Computed values

Task: estimate the DFT-r2SCAN result for a (102) slab of tetragonal BaLaPd4GeSi3 [P4/mmm].
Answer: specific surface energy 0.99 J m-2

Task: estimate the DFT-r2SCAN result for the (010) surface of Mg3Zn8SnTe12 [P1].
Answer: specific surface energy 0.15 J m-2

Q: What does DFT-r2SCAN give for the (10-1) surface of Ti3BN [P21/m]?
A: The specific surface energy is 2.64 J m-2.

Task: estimate the DFT-r2SCAN result for a (213) slab of tetragonal YAu3 [I4/mmm].
Answer: specific surface energy 0.99 J m-2

Q: What does DFT-r2SCAN give for a (041) slab of orthorhombic CaNiZn2 [Cmcm] (spin-paired calculation)?
A: The specific surface energy is 0.97 J m-2.

Q: What does DFT-r2SCAN give for a (102) slab of tetragonal TiReSi4 [P4/mmm]?
A: The specific surface energy is 1.86 J m-2.

Task: estimate the r2SCAN+rVV10 result for a (111) slab of cubic Ag2MgCl4 [Fd-3m].
Answer: specific surface energy 0.33 J m-2

Task: estimate the DFT-r2SCAN result for a (10-11) slab of hexagonal Ni9Cu3Ge4Si2 [P-62m] (spin-paired calculation).
Answer: specific surface energy 1.48 J m-2

Q: What does r2SCAN+rVV10 give for a (101) slab of triclinic Hg6Cd11SnSe6S12 [P1]?
A: The specific surface energy is 0.38 J m-2.

Task: estimate the DFT-r2SCAN result for a (10-1) slab of monoclinic NaSrCaInO4 [P2/c].
Answer: specific surface energy 0.72 J m-2

Task: estimate the DFT-r2SCAN result for a (02-1) slab of triclinic NaMoSeS [P-1] (remark: may be polar).
Answer: specific surface energy 0.65 J m-2

Q: What does DFT-r2SCAN give for a (100) slab of orthorhombic Cs8Na4La4H8OF14 [Pmm2]?
A: The specific surface energy is 0.26 J m-2.

Task: estimate the DFT-r2SCAN result for a (001) slab of orthorhombic W2FeNiB2 [Pmn21].
Answer: specific surface energy 3.12 J m-2

Task: estimate the DFT-r2SCAN result for a (001) slab of tetragonal MoGaAl [I41md].
Answer: specific surface energy 1.68 J m-2

Task: estimate the DFT-r2SCAN result for a (102) slab of tetragonal CuCd2MnS4 [I-42m].
Answer: specific surface energy 0.50 J m-2

Q: What does DFT-r2SCAN give for a (0001) slab of trigonal Li2Ti4N5 [P-3m1]?
A: The specific surface energy is 0.30 J m-2.

Q: What does DFT-r2SCAN give for a (11-21) slab of hexagonal ZrWGe4 [P6422]?
A: The specific surface energy is 1.31 J m-2.

Q: What does r2SCAN+U+rVV10 give for a (001) slab of monoclinic Mn2Ti2F15 [P21]?
A: The specific surface energy is 0.10 J m-2.

Task: estimate the DFT-r2SCAN result for the (10-11) surface of Ti2Ta2AlC3 [P63/mmc].
Answer: specific surface energy 2.49 J m-2

Task: estimate the r2SCAN+rVV10 result for a (112) slab of orthorhombic La3RhC4 [Immm].
Answer: specific surface energy 0.77 J m-2

Q: What does DFT-r2SCAN give for the (011) surface of YCu6Au6 [Immm]?
A: The specific surface energy is 1.17 J m-2.

Task: estimate the DFT-r2SCAN result for a (110) slab of orthorhombic NbPtAl [Imma].
Answer: specific surface energy 2.25 J m-2

Task: estimate the DFT-r2SCAN result for a (11-21) slab of hexagonal Ti3N [P6322].
Answer: specific surface energy 2.30 J m-2

Q: What does DFT-r2SCAN give for the (11-23) surface of AcWN3 [R3c] (remark: may be polar)?
A: The specific surface energy is 1.61 J m-2.